Calculated properties

At the r2SCAN+rVV10 level, SrRh4Sb2 (space group P42/mnm, no. 136) shows a density ρ of 9.40 g/cc, an energy above the lowest-energy combination of other phases of 25 meV per atom, a cohesive energy Ec of 4.95 eV/atom and a D(EF) of 0.64 per eV per atom. At the G0W0 from r2SCAN (with r2SCAN's spin-orbit coupling added) level, half-Heusler zirconium nickel stannide (space group F-43m, no. 216) shows a calculated minimum direct band gap (G0W0+SOC) of 1.51 eV and a smallest vertical gap minus band gap by single-shot GW including spin-orbit effects of 0.48 eV.